Calculated properties

WC run on tin dioxide (No. 180) finished: electron effective mass = 0.36 m_e [experimental value: SnO2 (P42/mnm): electron mass 0.3 m_e (density-of-states)]